Relaxed structures from a DFT study of these cases:
- tetrakis(dimethylamido)hafnium adsorbed on a full inhibitor layer of pyridine (bound by pyridine → C5H4N* + ½ H2; 4.2 per nm²) on bare Pt(111)
- the reaction [C5H4N]* + Hf(NMe2)4 → NMe2* + [C5H4N]Hf(NMe2)3* (Hf(NMe2)4 = tetrakis(dimethylamido)hafnium) at a full inhibitor layer of pyridine (bound by pyridine → C5H4N* + ½ H2; 4.2 per nm²) on bare Pt(111)
- the reaction Hf(NMe2)4 → Hf(NMe2)3* + NMe2* (Hf(NMe2)4 = tetrakis(dimethylamido)hafnium) at a full inhibitor layer of pyridine (bound by pyridine → C5H4N* + ½ H2; 4.2 per nm²) on bare Pt(111)
- the reaction Hf(NMe2)4 → C8H23HfN4* + H* (by C-H scission; Hf(NMe2)4 = tetrakis(dimethylamido)hafnium) at a full inhibitor layer of pyridine (bound by pyridine → C5H4N* + ½ H2; 4.2 per nm²) on bare Pt(111)
- tetrakis(dimethylamido)hafnium adsorbed on a full inhibitor layer of pyridine (bound by pyridine → C5H4N* + ½ H2; 4.2 per nm²), less one molecule per cell, on bare Pt(111)
- the reaction Hf(NMe2)4 → C8H23HfN4* + H* (by C-H scission; Hf(NMe2)4 = tetrakis(dimethylamido)hafnium) at a full inhibitor layer of pyridine (bound by pyridine → C5H4N* + ½ H2; 4.2 per nm²), less one molecule per cell, on bare Pt(111)
- the reaction Hf(NMe2)4 → Hf(NMe2)3* + NMe2* (Hf(NMe2)4 = tetrakis(dimethylamido)hafnium) at a full inhibitor layer of pyridine (bound by pyridine → C5H4N* + ½ H2; 4.2 per nm²), less one molecule per cell, on bare Pt(111)

They can include metastable forms and reference structures, such as a clean host or a free molecule. Learned potentials proposed many of the starting structures, and made any amorphous part.

A slab (C38H48HfN10Pt100), relaxed in r2SCAN+rVV10 with the first 50 atoms held:
197
Lattice="13.878 0 0 -6.939 12.0187 0 0 0 30" pbc="T T F"
Pt 0 1.602 6
Pt 2.776 1.602 6
Pt 5.551 1.602 6
Pt 8.327 1.602 6
Pt 11.102 1.602 6
Pt -1.388 4.006 6
Pt 1.388 4.006 6
Pt 4.163 4.006 6
Pt 6.939 4.006 6
Pt 9.715 4.006 6
Pt -2.776 6.41 6
Pt 0 6.41 6
Pt 2.776 6.41 6
Pt 5.551 6.41 6
Pt 8.327 6.41 6
Pt -4.163 8.814 6
Pt -1.388 8.814 6
Pt 1.388 8.814 6
Pt 4.163 8.814 6
Pt 6.939 8.814 6
Pt -5.551 11.217 6
Pt -2.776 11.217 6
Pt 0 11.217 6
Pt 2.776 11.217 6
Pt 5.551 11.217 6
Pt 1.388 0.801 8.266
Pt 4.163 0.801 8.266
Pt 6.939 0.801 8.266
Pt 9.715 0.801 8.266
Pt 12.49 0.801 8.266
Pt 0 3.205 8.266
Pt 2.776 3.205 8.266
Pt 5.551 3.205 8.266
Pt 8.327 3.205 8.266
Pt 11.102 3.205 8.266
Pt -1.388 5.609 8.266
Pt 1.388 5.609 8.266
Pt 4.163 5.609 8.266
Pt 6.939 5.609 8.266
Pt 9.715 5.609 8.266
Pt -2.776 8.012 8.266
Pt 0 8.012 8.266
Pt 2.776 8.012 8.266
Pt 5.551 8.012 8.266
Pt 8.327 8.012 8.266
Pt -4.163 10.416 8.266
Pt -1.388 10.416 8.266
Pt 1.388 10.416 8.266
Pt 4.163 10.416 8.266
Pt 6.939 10.416 8.266
Pt 8.335 0.008 10.486
Pt 1.395 2.396 10.515
Pt 4.192 2.41 10.518
Pt 9.729 2.394 10.517
Pt -2.762 4.804 10.487
Pt 0.022 4.829 10.538
Pt 2.815 4.796 10.515
Pt 8.33 4.822 10.517
Pt -1.37 7.172 10.51
Pt 1.417 7.179 10.516
Pt 6.946 7.184 10.513
Pt -5.516 9.631 10.506
Pt -2.775 9.617 10.484
Pt 0.029 9.591 10.487
Pt 5.549 9.609 10.494
Pt -1.395 12.002 10.51
Pt 4.192 12.017 10.539
Pt 2.808 0.049 10.6
Pt 6.991 2.424 10.595
Pt 12.474 2.383 10.581
Pt 5.553 4.783 10.578
Pt 4.223 7.207 10.581
Pt 9.698 7.234 10.59
Pt 2.778 9.549 10.555
Pt 6.928 12.007 10.553
Pt 9.764 4.023 12.729
Pt -1.381 8.757 12.677
Pt 7 8.826 12.695
Pt 0.029 11.166 12.745
Pt 2.794 11.174 12.707
Pt 5.592 1.51 12.766
Pt 0.066 1.626 12.835
Pt -1.338 4.021 12.807
Pt 1.376 4.02 12.767
Pt -2.759 6.367 12.797
Pt 2.839 6.377 12.77
Pt 1.44 8.804 12.846
Pt -5.535 11.217 12.792
Pt 2.825 1.526 12.902
Pt 8.369 1.516 12.905
Pt 11.173 1.648 12.912
Pt 6.987 3.831 12.878
Pt 4.16 3.995 12.891
Pt 5.607 6.42 12.923
Pt 8.342 6.423 12.913
Pt -4.131 8.767 12.907
Pt 4.204 8.8 12.934
Pt -2.711 11.152 12.917
Pt 5.624 11.221 12.88
Pt 0.036 6.402 12.978
C 6.984 6.035 14.482
C 9.059 1.26 14.715
C 3.723 3.463 14.725
N 7.028 4.676 14.717
C -2.898 10.472 14.744
N 10.396 1.453 14.803
N 3.173 2.226 14.798
C 0.265 7.174 14.777
N 0.919 8.359 14.759
N -3.715 9.395 14.82
C 4.595 9.394 14.758
N 5.372 10.505 14.791
H 11.15 4.131 15.535
H 6.893 7.947 15.471
H -2.907 5.883 15.59
C 6.947 6.877 15.629
H 0.281 2.129 15.698
H 1.599 10.06 15.701
H 7.286 0.715 15.778
H 4.388 5.159 15.85
C 1.085 9.118 15.85
H -1.643 11.808 15.84
H 6.613 11.781 15.817
H 2.585 0.598 15.905
C 8.346 0.917 15.871
H 12.103 1.588 15.941
H -0.518 3.668 15.891
C 4.018 4.143 15.91
C 7.067 4.145 15.935
H 9.585 4.845 15.934
H 3.641 7.878 15.932
H 9.156 7.991 15.943
C 5.946 10.933 15.922
C -2.332 10.979 15.917
C 11.042 1.395 15.971
C 3.031 1.582 15.959
H 7.108 3.065 15.983
H -0.737 5.758 16.037
C -0.211 6.701 16.003
C 4.275 8.756 15.961
C -4.074 8.858 15.99
C 10.668 4.944 16.085
C 0.176 2.982 16.392
H 1.153 3.481 16.434
C 6.977 6.332 16.895
C 9.007 0.837 17.086
C 10.374 1.095 17.145
C 3.444 2.163 17.145
C 3.909 3.475 17.119
C 7.053 4.945 17.065
C -0.038 7.461 17.149
C 0.611 8.692 17.076
C 4.813 9.227 17.148
C 5.688 10.311 17.13
C -2.71 10.449 17.14
C -3.616 9.394 17.182
N 11.022 4.919 17.488
H 0.557 0.665 17.597
N -0.34 2.578 17.691
H -2.943 7.004 17.834
H 6.944 6.99 17.759
H 0.753 9.315 17.95
H 8.459 0.577 17.986
H 4.197 3.973 18.038
H 7.092 4.488 18.045
H 6.156 10.683 18.032
H 10.926 1.057 18.076
H 3.367 1.605 18.067
H 9.404 6.142 18.097
H -0.418 7.081 18.093
H 4.576 8.73 18.082
H -3.944 8.966 18.12
H -2.303 10.86 18.058
C -3.382 6.068 18.2
C 0.344 1.47 18.315
Hf -1.582 3.857 18.646
H 1.426 4.46 18.62
H 1.307 1.758 18.759
H -0.273 1.046 19.113
H 1.493 6.125 19.212
H 9.299 3.275 19.308
H -3.166 5.999 19.276
C 1.147 5.107 19.456
N -0.281 5.061 19.691
N 11.204 2.929 20.103
H 9.449 1.748 20.195
C 9.767 2.804 20.176
H 1.715 4.781 20.343
H -0.453 6.986 20.578
C -0.653 5.922 20.791
H -1.716 5.822 21.026
H 9.361 3.273 21.087
C 11.859 2.32 21.241
H -0.937 2.479 21.197
H 11.682 1.233 21.289
H -0.093 5.672 21.706
H 11.503 2.746 22.192

A slab (C38H48HfN10Pt100), relaxed in r2SCAN+rVV10 with the first 50 atoms held:
197
Lattice="13.878 0 0 -6.939 12.0187 0 0 0 30" pbc="T T F"
Pt 0 1.602 6
Pt 2.776 1.602 6
Pt 5.551 1.602 6
Pt 8.327 1.602 6
Pt 11.102 1.602 6
Pt -1.388 4.006 6
Pt 1.388 4.006 6
Pt 4.163 4.006 6
Pt 6.939 4.006 6
Pt 9.715 4.006 6
Pt -2.776 6.41 6
Pt 0 6.41 6
Pt 2.776 6.41 6
Pt 5.551 6.41 6
Pt 8.327 6.41 6
Pt -4.163 8.814 6
Pt -1.388 8.814 6
Pt 1.388 8.814 6
Pt 4.163 8.814 6
Pt 6.939 8.814 6
Pt -5.551 11.217 6
Pt -2.776 11.217 6
Pt 0 11.217 6
Pt 2.776 11.217 6
Pt 5.551 11.217 6
Pt 1.388 0.801 8.266
Pt 4.163 0.801 8.266
Pt 6.939 0.801 8.266
Pt 9.715 0.801 8.266
Pt 12.49 0.801 8.266
Pt 0 3.205 8.266
Pt 2.776 3.205 8.266
Pt 5.551 3.205 8.266
Pt 8.327 3.205 8.266
Pt 11.102 3.205 8.266
Pt -1.388 5.609 8.266
Pt 1.388 5.609 8.266
Pt 4.163 5.609 8.266
Pt 6.939 5.609 8.266
Pt 9.715 5.609 8.266
Pt -2.776 8.012 8.266
Pt 0 8.012 8.266
Pt 2.776 8.012 8.266
Pt 5.551 8.012 8.266
Pt 8.327 8.012 8.266
Pt -4.163 10.416 8.266
Pt -1.388 10.416 8.266
Pt 1.388 10.416 8.266
Pt 4.163 10.416 8.266
Pt 6.939 10.416 8.266
Pt 8.337 0.007 10.476
Pt 11.144 0.026 10.532
Pt 13.861 0.009 10.525
Pt 1.378 2.418 10.503
Pt 4.189 2.419 10.513
Pt 9.73 2.402 10.522
Pt 2.808 4.797 10.517
Pt 8.345 4.81 10.52
Pt -1.397 7.164 10.54
Pt 1.393 7.152 10.519
Pt 6.947 7.172 10.507
Pt 2.782 9.537 10.528
Pt -5.521 9.616 10.489
Pt -2.775 9.619 10.484
Pt 0.022 9.578 10.48
Pt 5.543 9.615 10.485
Pt -1.404 12.004 10.514
Pt 2.802 0.053 10.568
Pt 6.983 2.425 10.588
Pt 12.453 2.438 10.636
Pt -2.749 4.807 10.567
Pt -0.029 4.828 10.611
Pt 5.55 4.785 10.579
Pt -4.169 7.219 10.589
Pt 4.218 7.202 10.591
Pt 9.763 3.998 12.748
Pt 1.372 4.061 12.748
Pt -1.405 8.779 12.68
Pt 6.99 8.821 12.679
Pt -5.548 11.224 12.748
Pt 0.029 11.174 12.719
Pt 2.807 11.168 12.671
Pt 2.781 1.544 12.843
Pt 5.576 1.515 12.768
Pt 0.049 1.633 12.802
Pt 2.832 6.367 12.788
Pt 1.487 8.803 12.791
Pt 8.364 1.522 12.883
Pt 11.173 1.632 12.947
Pt 6.981 3.83 12.874
Pt 4.176 3.966 12.923
Pt -2.802 6.367 12.915
Pt 5.59 6.407 12.935
Pt 8.312 6.428 12.888
Pt -4.148 8.793 12.878
Pt 4.217 8.798 12.939
Pt -2.722 11.18 12.915
Pt 5.625 11.222 12.862
Pt 0.005 6.446 13.046
Pt -1.317 4.033 13.192
H -3.026 6.382 14.441
C 6.951 6.028 14.484
C 8.991 1.184 14.698
N 2.966 2.243 14.746
C 3.71 3.375 14.741
N 7.052 4.672 14.714
C -0.013 7.524 14.715
N 0.891 8.536 14.701
C -3.068 10.588 14.75
N 10.338 1.257 14.83
N -3.796 9.448 14.797
C 4.644 9.389 14.755
N 5.467 10.466 14.78
H -1.094 2.597 15.21
C -0.994 3.689 15.249
H 10.304 4.047 15.153
H 0.071 3.934 15.402
H 6.878 7.936 15.475
H 1.776 10.19 15.542
C 6.972 6.869 15.629
H 1.852 0.827 15.73
H 7.132 0.767 15.669
C 1.037 9.415 15.697
C 8.205 0.829 15.803
H -1.606 6.652 15.843
C -0.844 7.421 15.843
H 6.838 11.63 15.778
H 4.824 0.098 15.906
C 2.46 1.712 15.863
C 7.214 4.147 15.925
H 3.648 7.912 15.936
H 9.107 7.992 15.875
C -4.214 8.917 15.95
C 6.127 10.82 15.892
C -2.712 11.215 15.948
C 10.93 0.945 15.987
H 12.007 1.027 16.011
H 7.305 3.07 15.97
C 4.021 3.97 15.966
H 4.603 4.881 15.972
C 4.327 8.754 15.961
H 1.74 5.706 16.139
C 10.653 4.161 16.193
N -1.78 4.324 16.23
H 10.159 5.049 16.596
H 10.291 3.297 16.765
C 0.265 9.314 16.838
C 7.125 6.332 16.89
H 1.85 7.304 16.903
C -0.696 8.308 16.897
C 8.815 0.513 17.004
C 10.203 0.545 17.095
C 2.736 2.274 17.094
C 3.545 3.406 17.14
C 7.261 4.948 17.054
C 1.926 6.225 17.084
C 4.938 9.164 17.134
C 5.889 10.183 17.097
C -3.177 10.704 17.149
C -3.947 9.543 17.155
H 2.965 6.018 17.374
H 0.399 10.022 17.645
H -3.046 6.778 17.737
H 7.145 6.992 17.754
H -1.341 8.231 17.764
H 8.217 0.226 17.863
H 10.721 0.272 18.003
H 2.323 1.832 17.99
H 7.396 4.495 18.027
Hf -0.758 4.811 17.978
H 6.434 10.491 17.98
H 3.776 3.87 18.094
N 1.005 5.817 18.119
H 4.708 8.658 18.066
H -4.323 9.112 18.073
H -2.94 11.208 18.08
H 11.645 2.408 18.46
H 12.848 1.143 18.746
C -3.126 6.575 18.809
N -0.35 3.128 19.039
H 9.728 6.207 18.989
C 12.49 2.126 19.095
N -2.13 5.627 19.25
H -3.03 7.541 19.332
H 1.286 7.575 19.267
C 1.316 6.477 19.369
H 2.325 6.211 19.723
H 1.135 1.832 19.802
H 1.539 3.561 19.823
C 0.727 2.844 19.954
H 12.102 1.99 20.119
H 0.606 6.198 20.154
C -2.247 5.372 20.668
H 10.634 4.986 20.928
H 0.394 2.887 21.005
H -1.508 4.635 20.988
H -2.093 6.288 21.26

A slab (C38H48HfN10Pt100), relaxed in r2SCAN+rVV10 with the first 50 atoms held:
197
Lattice="13.878 0 0 -6.939 12.0187 0 0 0 30" pbc="T T F"
Pt 0 1.602 6
Pt 2.776 1.602 6
Pt 5.551 1.602 6
Pt 8.327 1.602 6
Pt 11.102 1.602 6
Pt -1.388 4.006 6
Pt 1.388 4.006 6
Pt 4.163 4.006 6
Pt 6.939 4.006 6
Pt 9.715 4.006 6
Pt -2.776 6.41 6
Pt 0 6.41 6
Pt 2.776 6.41 6
Pt 5.551 6.41 6
Pt 8.327 6.41 6
Pt -4.163 8.814 6
Pt -1.388 8.814 6
Pt 1.388 8.814 6
Pt 4.163 8.814 6
Pt 6.939 8.814 6
Pt -5.551 11.217 6
Pt -2.776 11.217 6
Pt 0 11.217 6
Pt 2.776 11.217 6
Pt 5.551 11.217 6
Pt 1.388 0.801 8.266
Pt 4.163 0.801 8.266
Pt 6.939 0.801 8.266
Pt 9.715 0.801 8.266
Pt 12.49 0.801 8.266
Pt 0 3.205 8.266
Pt 2.776 3.205 8.266
Pt 5.551 3.205 8.266
Pt 8.327 3.205 8.266
Pt 11.102 3.205 8.266
Pt -1.388 5.609 8.266
Pt 1.388 5.609 8.266
Pt 4.163 5.609 8.266
Pt 6.939 5.609 8.266
Pt 9.715 5.609 8.266
Pt -2.776 8.012 8.266
Pt 0 8.012 8.266
Pt 2.776 8.012 8.266
Pt 5.551 8.012 8.266
Pt 8.327 8.012 8.266
Pt -4.163 10.416 8.266
Pt -1.388 10.416 8.266
Pt 1.388 10.416 8.266
Pt 4.163 10.416 8.266
Pt 6.939 10.416 8.266
Pt 8.333 0.011 10.477
Pt 11.139 0.022 10.528
Pt 13.861 0 10.524
Pt 1.385 2.405 10.501
Pt 4.187 2.416 10.515
Pt 9.73 2.398 10.534
Pt -2.746 4.785 10.548
Pt 2.812 4.804 10.512
Pt 8.341 4.79 10.51
Pt -4.142 7.231 10.533
Pt -1.376 7.173 10.511
Pt 1.407 7.163 10.515
Pt 6.95 7.171 10.506
Pt 2.784 9.538 10.542
Pt -5.522 9.621 10.492
Pt -2.766 9.633 10.49
Pt 0.032 9.587 10.482
Pt 5.545 9.608 10.493
Pt -1.404 12.005 10.53
Pt 2.809 0.053 10.585
Pt 6.975 2.424 10.601
Pt 12.458 2.421 10.649
Pt -0.019 4.817 10.582
Pt 5.547 4.785 10.571
Pt 4.233 7.204 10.628
Pt 1.386 4.043 12.729
Pt -1.395 8.782 12.684
Pt 6.999 8.804 12.696
Pt 0.03 11.176 12.73
Pt 2.806 11.185 12.678
Pt 5.572 1.518 12.783
Pt 0.062 1.608 12.805
Pt 9.756 3.97 12.782
Pt -2.723 6.376 12.816
Pt 2.812 6.378 12.792
Pt 8.358 6.439 12.777
Pt -4.141 8.808 12.845
Pt 1.497 8.817 12.817
Pt -5.546 11.221 12.759
Pt 2.796 1.529 12.87
Pt 8.34 1.539 12.881
Pt 6.942 3.88 12.892
Pt 4.152 3.971 12.91
Pt 5.634 11.216 12.857
Pt 11.167 1.629 12.966
Pt 0.01 6.414 12.969
Pt 5.604 6.407 12.957
Pt 4.218 8.803 12.967
Pt -2.717 11.167 12.974
Pt -1.286 4 13.171
H 9.733 5.622 13.672
C -0.11 7.498 14.626
C 8.958 1.172 14.692
C 3.67 3.422 14.738
C 6.471 5.957 14.677
N 0.811 8.493 14.705
N 2.968 2.264 14.768
N 6.882 4.666 14.771
N -3.859 9.393 14.784
C 4.563 9.477 14.77
C -3.127 10.533 14.786
N 5.425 10.525 14.786
N 10.3 1.287 14.851
H -1.035 2.588 15.194
C -0.89 3.678 15.218
H 10.436 4.014 15.195
H 0.185 3.886 15.339
H 7.092 0.694 15.622
H -1.816 6.63 15.587
C -1.032 7.367 15.681
H 6.352 7.82 15.725
C 0.877 9.344 15.736
H 1.623 10.125 15.66
H 1.915 0.827 15.792
C 8.158 0.803 15.784
C 6.599 6.774 15.811
H 8.961 7.931 15.772
H 6.79 11.689 15.788
C 2.488 1.74 15.901
H 7.644 3.104 15.869
C 3.937 4.07 15.947
C 7.332 4.138 15.912
H 4.476 5.008 15.934
C -4.343 8.841 15.901
C 6.048 10.907 15.907
H 4.716 0.01 16.023
C 10.867 1.058 16.039
H 3.437 8.118 15.972
C 4.155 8.925 15.99
C -2.825 11.13 16.015
H 11.939 1.175 16.088
N -1.623 4.348 16.217
C 10.801 4.269 16.2
H 1.711 6.429 16.307
H 10.36 5.24 16.46
C -0.955 8.22 16.768
C 0.018 9.218 16.809
H 10.402 3.521 16.898
C 8.744 0.572 17.016
C 7.047 6.238 17.006
C 10.123 0.698 17.149
C 2.746 2.339 17.119
C 3.49 3.515 17.134
C 7.404 4.891 17.07
C -4.118 9.434 17.131
C 5.737 10.333 17.128
C 4.736 9.363 17.17
C -3.342 10.59 17.182
H -0.255 1.89 17.371
H 3.049 6.168 17.429
C 2.008 6.515 17.355
H 2.004 7.581 17.63
H -1.684 8.131 17.562
H 0.089 9.91 17.639
H 8.133 0.287 17.867
H 7.126 6.872 17.884
H 2.366 1.898 18.03
H 7.761 4.433 17.984
Hf -0.688 4.863 17.988
H -4.532 8.984 18.025
H 6.256 10.661 18.02
H 10.622 0.512 18.09
H 3.704 4.01 18.075
H 4.442 8.915 18.114
H -3.136 11.069 18.134
N 1.132 5.759 18.216
C -0.435 1.807 18.447
H 12.58 1.14 18.597
H 0.436 1.29 18.886
N -0.648 3.104 19.043
H 10.449 4.475 18.994
N -1.929 5.938 19.189
H 9.835 6.126 19.167
C 10.626 5.431 19.493
H 2.623 5.254 19.643
C 1.636 5.741 19.574
H -0.637 7.504 19.71
H -2.357 7.928 19.766
H 1.752 6.761 19.975
C -1.629 7.123 19.959
H 0.961 5.2 20.246
C -0.804 2.994 20.476
H 10.497 5.269 20.574
H 12.246 2.317 20.742
H -1.019 3.968 20.919
H 0.103 2.594 20.96
H -1.66 6.922 21.042

A slab (C30H24N6Pt100), relaxed in r2SCAN+rVV10 with the first 50 atoms held:
160
Lattice="13.878 0 0 -6.939 12.0187 0 0 0 25" pbc="T T F"
Pt 0 1.602 6
Pt 2.776 1.602 6
Pt 5.551 1.602 6
Pt 8.327 1.602 6
Pt 11.102 1.602 6
Pt -1.388 4.006 6
Pt 1.388 4.006 6
Pt 4.163 4.006 6
Pt 6.939 4.006 6
Pt 9.715 4.006 6
Pt -2.776 6.41 6
Pt 0 6.41 6
Pt 2.776 6.41 6
Pt 5.551 6.41 6
Pt 8.327 6.41 6
Pt -4.163 8.814 6
Pt -1.388 8.814 6
Pt 1.388 8.814 6
Pt 4.163 8.814 6
Pt 6.939 8.814 6
Pt -5.551 11.217 6
Pt -2.776 11.217 6
Pt 0 11.217 6
Pt 2.776 11.217 6
Pt 5.551 11.217 6
Pt 1.388 0.801 8.266
Pt 4.163 0.801 8.266
Pt 6.939 0.801 8.266
Pt 9.715 0.801 8.266
Pt 12.49 0.801 8.266
Pt 0 3.205 8.266
Pt 2.776 3.205 8.266
Pt 5.551 3.205 8.266
Pt 8.327 3.205 8.266
Pt 11.102 3.205 8.266
Pt -1.388 5.609 8.266
Pt 1.388 5.609 8.266
Pt 4.163 5.609 8.266
Pt 6.939 5.609 8.266
Pt 9.715 5.609 8.266
Pt -2.776 8.012 8.266
Pt 0 8.012 8.266
Pt 2.776 8.012 8.266
Pt 5.551 8.012 8.266
Pt 8.327 8.012 8.266
Pt -4.163 10.416 8.266
Pt -1.388 10.416 8.266
Pt 1.388 10.416 8.266
Pt 4.163 10.416 8.266
Pt 6.939 10.416 8.266
Pt 8.328 0.012 10.497
Pt 1.397 2.396 10.502
Pt 4.195 2.411 10.525
Pt 9.717 2.39 10.521
Pt -2.765 4.804 10.485
Pt 0.023 4.83 10.523
Pt 2.822 4.799 10.52
Pt 8.316 4.794 10.498
Pt -4.143 7.246 10.527
Pt -1.356 7.186 10.503
Pt 1.427 7.187 10.513
Pt 6.939 7.182 10.504
Pt -5.521 9.624 10.504
Pt -2.769 9.643 10.485
Pt 0.04 9.607 10.491
Pt 5.546 9.605 10.505
Pt -1.399 12.012 10.535
Pt 4.182 12.015 10.538
Pt 6.924 12.001 10.546
Pt 2.805 0.052 10.598
Pt 6.985 2.415 10.632
Pt 12.472 2.387 10.557
Pt 5.546 4.779 10.582
Pt 4.231 7.209 10.624
Pt 2.779 9.55 10.574
Pt 1.37 4.018 12.747
Pt 9.757 4.041 12.738
Pt 8.405 6.409 12.747
Pt -1.378 8.784 12.668
Pt 7.01 8.798 12.712
Pt 2.779 11.186 12.721
Pt 5.579 1.526 12.803
Pt 0.048 1.626 12.81
Pt -1.343 4.024 12.801
Pt -2.738 6.374 12.791
Pt 2.822 6.375 12.776
Pt -5.548 11.211 12.783
Pt 0.018 11.18 12.768
Pt 2.798 1.527 12.888
Pt 11.166 1.673 12.874
Pt 6.972 3.893 12.915
Pt 4.158 3.976 12.923
Pt 0.028 6.394 12.925
Pt -4.122 8.77 12.862
Pt 1.433 8.804 12.876
Pt 5.619 11.222 12.865
Pt 8.358 1.53 12.952
Pt 5.622 6.412 12.956
Pt 4.206 8.8 12.973
Pt -2.735 11.165 12.963
C 9.135 1.268 14.735
C 3.614 3.461 14.743
C 6.453 5.977 14.692
C 0.184 7.124 14.74
N 10.452 1.591 14.786
N 2.982 2.264 14.783
N 6.892 4.697 14.785
N 0.836 8.31 14.772
N -3.739 9.327 14.79
C 4.517 9.495 14.777
C -3.034 10.482 14.778
N 5.308 10.598 14.79
H 6.325 7.849 15.728
H 2.005 0.779 15.816
C 6.591 6.806 15.816
H 9.289 7.747 15.801
H 1.424 10.008 15.781
H 6.474 11.949 15.806
H 7.458 0.586 15.88
C 8.489 0.914 15.929
C 2.498 1.739 15.915
C 11.108 1.749 15.939
H 12.139 2.072 15.854
H 7.697 3.153 15.877
C 3.768 4.177 15.937
C 7.372 4.182 15.922
H 4.249 5.146 15.91
H -0.884 5.669 15.891
C -0.367 6.619 15.923
C -4.036 8.671 15.918
C 0.916 9.056 15.882
C 5.806 11.104 15.923
H 3.474 8.07 15.988
C 4.114 8.943 15.999
C -2.603 11.02 15.995
H -2.039 11.944 15.985
C 7.078 6.287 17.003
C 9.168 1.033 17.133
C 10.482 1.498 17.147
C 2.64 2.405 17.116
C 3.283 3.643 17.12
C 7.457 4.947 17.07
C -0.271 7.367 17.085
C 0.369 8.606 17.068
C -3.637 9.173 17.144
C 4.582 9.488 17.184
C -2.911 10.363 17.176
C 5.465 10.565 17.151
H 7.172 6.931 17.872
H 2.248 1.965 18.024
H 3.395 4.197 18.045
H 7.841 4.503 17.979
H -0.714 6.995 18.002
H -3.883 8.631 18.048
H 0.438 9.223 17.955
H 8.667 0.786 18.063
H 11.028 1.634 18.071
H 4.282 9.055 18.133
H -2.58 10.773 18.124
H 5.875 10.995 18.056
